Computed values

Crystal	Space group	System	Theory	Remark	ΔEf [eV/atom]
trigonal yttrium aluminum arsenide (YAlAs2)	P3m1, #156	-	MACE-MPA-0 (machine-learned potential)	-	-0.63
hexagonal intermetallic SrPt2Cd3	P6/mmm, #191	-	SevenNet-l3i5 (machine-learned potential)	-	-0.48
monoclinic InGaAl2N3Sb	Pm, #6	-	DFT (LDA)	-	-0.58
LaYPdZn	F-43m	-	PET-MAD-S 1.6 (machine-learned potential)	-	-0.57
trigonal Ba2SH2	P-3m1, #164	-	SCAN+rVV10	-	-1.36
chalcopyrite CuGaS2	-	-	PET-MAD-S 1.6 (machine-learned potential)	-	-0.74
hexagonal intermetallic SrMgAl4	P6/mmm, #191	-	PBEsol+D3	-	-0.15
hexagonal intermetallic PtPd3	P-6m2, #187	-	PET-OMAD-S (machine-learned potential)	-	0.00
tetragonal yttrium lutetium nickel antimonide (YLuNi2Sb2)	P-4m2, #115	superlattice period 1 + 1	SCAN	doubtful: it includes the strain energy of another functional's geometry	-0.99
trigonal intermetallic Mo2RuAl9	P312, #149	-	DFT (r2SCAN)	-	-0.28
In2SnSTe2	P3m1	-	SOGGA11	-	-0.37
tetragonal intermetallic Ag3IrAu2	P4/mmm, #123	-	DFT-PBEsol	-	0.16